Calculated properties

L10 FePt(110) surface (space group P4/mmm), t_film = 9.5 Å by GGA-PBEsol => surface energy σ 2.56 J m-2
NaCu7O4 (space group C2/m), Cl substituting for O (4-fold site), 1 in 8 by r²SCAN (remark: doubtful: the moment doesn't fit the electron count, so bands are partly filled on this k-mesh) => M_tot per cell 0.877 Bohr magnetons, maximum atom-resolved spin moment 0.121 Bohr magnetons
tetragonal CsMn2P2(101) surface (space group I4/mmm), t_film = 10.9 Å by GGA-PBEsol => surface energy σ 0.98 J m-2
rhombohedral HgPbTe2 (space group R3m) by PET-OMat-S+D3(BJ) (machine-learned potential) (remark: without LO-TO splitting) => maximum zone-center phonon frequency (no LO-TO splitting) 136 cm-1